DFT-LDA run on Se3S (C2), C2 order with 50% unlike pairs (remark: doubtful: it includes the strain energy of another functional's geometry) finished: configurational energy (P1 ordering taken as zero) = -2.456 meV per atom
vdW-DF2 run on Y2CBrCl (Cm, #8), ordered Cm structure (remark: doubtful: it includes the strain energy of another functional's geometry) finished: configurational energy (P1 ordering taken as zero) = -0.054 meV per atom
HSE06 hybrid DFT run on Zn2In2GaGe (P-1, #2), ordered, space group P-1, 67% unlike pairs (remark: doubtful: it includes the strain energy of another functional's geometry) finished: configurational energy (P1 ordering taken as zero) = 6.182 meV per atom